{"compound": "rhombohedral TiZrCN", "space_group": "R3m, #160", "system": "point defect B_N (next to 6 Ti), 12.5% B", "method": "PBEsol", "mean density of states in a window of roughly ±0.4 eV centred on EF [states/eV per atom]": 0.285}
{"compound": "rhombohedral SnCSi6", "space_group": "R3m, #160", "method": "vdW-DF-cx", "mean density of states in a window of roughly ±0.4 eV centred on EF [states/eV per atom]": 0.136}
{"compound": "tetragonal iridium oxide", "space_group": "P42/mnm, #136", "method": "PBE", "mean density of states in a window of roughly ±0.4 eV centred on EF [states/eV per atom]": 0.483}
{"compound": "Hf3ZrN4", "space_group": "Pm-3m", "method": "PBEsol", "mean density of states in a window of roughly ±0.4 eV centred on EF [states/eV per atom]": 0.309, "G_VRH [GPa]": 167.2, "Young's modulus (Voigt–Reuss–Hill average) [GPa]": 420.2, "highest Gamma-point phonon wavenumber of the calculated cell [cm⁻¹]": 534.0, "alloy formation enthalpy from the Fm-3m parent compounds HfN and ZrN [meV/atom]": 2.161, "Poisson's ratio (Voigt–Reuss–Hill average)": 0.256}
{"compound": "MgAuF3", "space_group": "Pm-3m", "method": "PBEsol", "mean density of states in a window of roughly ±0.4 eV centred on EF [states/eV per atom]": 0.977}
{"compound": "bcc lithium", "system": "point defect H_i^{0}, 54-atom cell", "method": "r²SCAN", "mean density of states in a window of roughly ±0.4 eV centred on EF [states/eV per atom]": 0.427}
{"compound": "MgCdPbO4", "space_group": "Imma", "method": "LDA", "remark": "doubtful", "mean density of states in a window of roughly ±0.4 eV centred on EF [states/eV per atom]": 0.063}
{"compound": "MgCd", "space_group": "P3m1", "system": "neutral Cd vacancy (site 3 of 3), 24-atom cell", "method": "PBE", "mean density of states in a window of roughly ±0.4 eV centred on EF [states/eV per atom]": 0.403}
{"compound": "orthorhombic Ti4Ta2HfVSi8", "space_group": "Cmmm, #65", "method": "vdW-DF", "mean density of states in a window of roughly ±0.4 eV centred on EF [states/eV per atom]": 0.600, "alloy formation enthalpy from the Pmmm parent compounds Ti2TaVSi4 and Ti2TaHfSi4 [meV/atom]": 3.501}
{"compound": "tetragonal Zr2HfNbO8", "space_group": "I-42m, #121", "method": "rSCAN", "remark": "doubtful", "mean density of states in a window of roughly ±0.4 eV centred on EF [states/eV per atom]": 0.327}
{"compound": "CaMnCoP2", "space_group": "I-4m2", "method": "PBEsol", "mean density of states in a window of roughly ±0.4 eV centred on EF [states/eV per atom]": 0.524}
{"compound": "rhombohedral Li4MgHg2Ge", "space_group": "R3m, #160", "system": "point defect Ag_Hg (8-fold site), 1 in 8", "method": "PBEsol", "mean density of states in a window of roughly ±0.4 eV centred on EF [states/eV per atom]": 0.247}
{"compound": "orthorhombic TiMoSi4", "space_group": "F222, #22", "method": "PBEsol", "mean density of states in a window of roughly ±0.4 eV centred on EF [states/eV per atom]": 0.376}
{"compound": "cubic CoCuAl", "space_group": "F-43m, #216", "method": "PBEsol", "mean density of states in a window of roughly ±0.4 eV centred on EF [states/eV per atom]": 1.084, "maximum spin magnetic moment on a single atom [μ_B]": 0.001}
{"compound": "Mn3Si", "space_group": "Fm-3m", "system": "neutral Si-on-Mn antisite (next to 8 Mn), 32-atom cell", "method": "LAK", "remark": "doubtful", "mean density of states in a window of roughly ±0.4 eV centred on EF [states/eV per atom]": 0.696, "spin polarisation near the Fermi level [%]": 19.21}
{"compound": "orthorhombic Hf3CoNiSi3", "space_group": "Cmc21, #36", "method": "r²SCAN", "mean density of states in a window of roughly ±0.4 eV centred on EF [states/eV per atom]": 0.562, "alloy formation enthalpy from the Cmcm parent compounds Hf3Co2Si3 and Hf3Ni2Si3 [meV/atom]": 3.120}
{"compound": "hexagonal CsTaTe3", "space_group": "P63/mmc, #194", "system": "point defect Rb_Cs, 1 in 6", "method": "r²SCAN", "remark": "doubtful: the cells may differ in a second way, such as a distortion that only some of them made, so their differences needn't come from the stated change", "mean density of states in a window of roughly ±0.4 eV centred on EF [states/eV per atom]": 0.333}
{"compound": "hexagonal Li6CuAl", "space_group": "P-6m2, #187", "system": "point defect Ag_Li (site 1 of 2), 5.56% Ag", "method": "r²SCAN", "mean density of states in a window of roughly ±0.4 eV centred on EF [states/eV per atom]": 0.343}
{"compound": "rhombohedral ZrTiCSe", "space_group": "R3m, #160", "system": "point defect Te_Se, 1 in 7", "method": "PBEsol", "mean density of states in a window of roughly ±0.4 eV centred on EF [states/eV per atom]": 0.384}
{"compound": "NiAs-type nickel bismuthide", "method": "PBEsol", "mean density of states in a window of roughly ±0.4 eV centred on EF [states/eV per atom]": 0.634}
{"compound": "ThRh2Si2", "space_group": "I4/mmm", "system": "Al substituting for Si, 1 in 10", "method": "PBEsol", "mean density of states in a window of roughly ±0.4 eV centred on EF [states/eV per atom]": 0.532}
{"compound": "HfTe2", "space_group": "P-3m1", "method": "r²SCAN", "mean density of states in a window of roughly ±0.4 eV centred on EF [states/eV per atom]": 0.224}
{"compound": "trigonal TaNb3S4Se4", "space_group": "P3m1, #156", "system": "point defect S_i^{0}, 36-atom cell", "method": "optB86b-vdW", "mean density of states in a window of roughly ±0.4 eV centred on EF [states/eV per atom]": 0.596}
{"compound": "trigonal ReWMoO9", "space_group": "P3m1, #156", "method": "optB88-vdW", "mean density of states in a window of roughly ±0.4 eV centred on EF [states/eV per atom]": 0.141}